Computed values

r2SCAN-D4//ωB97X-D3(BJ) gives the gas-phase electron-impact dissociative ionization SBr + e⁻ → S⁺ + Br + 2e⁻ (remark: not checked against measurements) a thermochemical threshold energy at 0 K of 13.06 eV.

r2SCAN ΔSCF predicts that a metal with a share of the trapped electrons at interstitial H (charge -1; with two electrons trapped on metals) in amorphous InGaZnO4 (remark: not checked against measurements; a learned potential made the glass; some sites may ionize in a larger cell; some sites aren't minima in HSE06; most sites include a lasting rearrangement of the glass; most sites are probably less stable than at charge +1) has a scatter (1σ) of the core-level In 3d binding-energy shift (over 67 sites where that is In) of 0.27 eV and a scatter (1σ) of the core-level Zn 2p binding-energy shift (over 23 sites where that is Zn) of 0.32 eV.

CCSD(T)//ωB97X-D3(BJ) predicts that the gas-phase diatomic CaCl dissociating to Ca + Cl (remark: not checked against measurements) has a bond dissociation energy at 0 K of 4.09 eV.

HSE06 on r2SCAN+rVV10 geometries predicts that tetragonal (P42/nmc) Hf0.5Zr0.5O2 with Ti on 6.25% of the cation sites (clamped to the polar phase's (001) plane at -2% biaxial strain, in its own lowest orientation, one quasi-random Hf15Zr15Ti2O64 cell) (remark: not checked against measurements) has a highest filled level relative to the polar Pca21 film's (aligned at the anions) of -0.11 eV and a lowest empty level relative to the polar Pca21 film's (aligned at the anions) of 0.27 eV.

rev-vdW-DF2//r2SCAN+rVV10 predicts that H2O adsorbed on hydroxylated monoclinic HfO2(-111), with 2.3 terminal OH, 2.3 bridging OH and 2.3 H2O per nm² (molecularly adsorbed at 0.76 per nm²) (remark: not checked against measurements) has an adsorption energy (negative if bound) of -0.92 eV.

r2SCAN+rVV10//rev-vdW-DF2 predicts that *CH2NC → *CHNC + *H over Ru(0001) (remark: the same calculation in rev-vdW-DF2 missed its lab check) has an activation barrier from the adsorbed reactant of 0.31 eV.

r2SCAN+rVV10 predicts that the reaction O-Sn(NMe2)3* + NH2 → O-Sn(NMe2)2(NMeCH2)* + NH3 (hydrogen abstraction by a radical; following O-H* + Sn(NMe2)4 → O-Sn(NMe2)3* + HNMe2; the grafted Sn is bonded to one O of the surface) on α-cristobalite SiO2(101) with 4.9 single Si-OH groups per nm² (1.63 nm² simulation cell) (remark: not checked against measurements) has an adsorption energy before reaction (negative if bound) of -0.16 eV, a reaction energy (from the separated reactants to the separated products) of -0.82 eV, a reaction energy (from the separated reactants to the adsorbed products, before desorption) of -1.41 eV and a desorption energy of the gaseous product of 0.60 eV.

rev-vdW-DF2//r2SCAN+rVV10 predicts that SiHCl3 adsorbed on F-terminated Si(100)-(2×1) with one F per dimer atom (molecularly adsorbed at 0.85 per nm²) (remark: not checked against measurements; at best metastable, as a reacted form is lower in r2SCAN+rVV10) has an adsorption energy (negative if bound) of -0.26 eV.

GGA-PBEsol gives randomly placed interstitial B atoms in Ti (P63/mmc) (3.1 per 100 lattice sites) a density of states at the Fermi level of 0.93 states/(eV atom).

r2SCAN-D4/SMD//B3LYP-D4 with no outer waters predicts that the stepwise complex formation reaction [Ni(H2O)6]²⁺ + F⁻ ⇌ [NiF(H2O)5]⁺ + H2O in aqueous medium (remark: the same calculation in ωB97M-V/SMD missed its lab check; the method's mean absolute error on like measurements is 8.8 log units) has a log10 of the binding constant at 25 °C of 14.1.

rev-vdW-DF2 predicts that the Ir(111) surface reaction Cp + O → cyclo[CCHCHCHCH] + OH (all species adsorbed) has a C-H distance in the transition state (breaking bond) of 1.52 Å, a H-O distance in the transition state (forming bond) of 1.18 Å, a magnitude of the transition state's imaginary frequency (rigid slab) of 1236 cm-1, a net Bader charge on the adsorbate in the transition state of -0.72 e and a zero-point correction to the forward barrier of -0.16 eV.

transition-state theory on r2SCAN-D4//PBE0-D3(BJ) gives the gas-phase reaction W(OiPr)6 + NH3 → W(NH2)(OiPr)5 + iPrOH (remark: not checked against measurements; the barrier from the reactants' complex may be much higher) a log10 of the rate per molecule in s⁻¹ under 100 Pa of the co-reactant (200 °C) of -11.0, a log10 of the rate per molecule in s⁻¹ under 100 Pa of the co-reactant (300 °C) of -8.7 and a log10 of the rate per molecule in s⁻¹ under 100 Pa of the co-reactant (400 °C) of -7.1.